Calculated properties

[DFT (PBEsol)] Ta10NiPt [C2/m]: volume = 16.8 A^3/atom
[DFT (PBEsol)] Nb2Ni3Co [R-3m] (remark: without LO-TO splitting): highest phonon wavenumber at q = 0 (without LO–TO splitting) = 397 1/cm
[r2SCAN+rVV10] Al4P2AsSb [I-42m]: CBM effective mass = 0.28 m_e
[DFT (r2SCAN)] K2HfCl4Br2 [I4/m]: enthalpy of formation = -2.16 eV per atom